When the reaction Ru(CH3)Cp(CO)2(g) + 2 H2(g) → Ru(s) + 3 C2H4(g) + 2 CO(g) is calculated with RPBE//rev-vdW-DF2 (remark: this method missed its lab check, putting depositions too far uphill), the electronic reaction energy is 1.48 eV, the reaction free energy with each gas at 1 bar (200 °C) is -0.13 eV, the reaction free energy with each gas at 1 bar (300 °C) is -0.49 eV and the reaction free energy with each gas at 1 bar (400 °C) is -0.83 eV.
When the net reaction Mo(C6H6)2(gas) + 6 HCHO(gas) → Mo(solid) + 6 C2H2(gas) + 6 CO(gas) + 6 H2(gas) is calculated with RPBE//rev-vdW-DF2 (remark: this method missed its lab check, putting depositions too far uphill), the electronic reaction energy is 13.46 eV, the reaction free energy with each gas at 1 bar (200 °C) is 4.06 eV, the reaction free energy with each gas at 1 bar (300 °C) is 2.42 eV and the reaction free energy with each gas at 1 bar (400 °C) is 0.76 eV.
We ran r2SCAN+rVV10//rev-vdW-DF2 on the reaction Rh(EtCp)(chd)(g) + 39/4 O2(g) → Rh(s) + C6H6(g) + 7 CO2(g) + 11/2 H2O(g) (chd: 1,3-cyclohexadiene) (remark: this method missed its lab check, putting depositions too far uphill) and found that its electronic reaction energy is -40.30 eV, its reaction free energy with each gas at 1 bar (200 °C) is -41.84 eV, its reaction free energy with each gas at 1 bar (300 °C) is -42.21 eV and its reaction free energy with each gas at 1 bar (400 °C) is -42.57 eV.
We ran optB88-vdW//rev-vdW-DF2 on IrH(PF3)4(g) + 1/6 CH3CH(CH3)OH(g) → Ir(s) + 4 PF3(g) + 1/2 CH4(g) + 1/6 H2O(g) (remark: this method missed its lab check, putting depositions too far uphill) and found that its electronic reaction energy is 1.63 eV, its reaction free energy with each gas at 1 bar (200 °C) is -1.23 eV, its reaction free energy with each gas at 1 bar (300 °C) is -1.77 eV and its reaction free energy with each gas at 1 bar (400 °C) is -2.31 eV.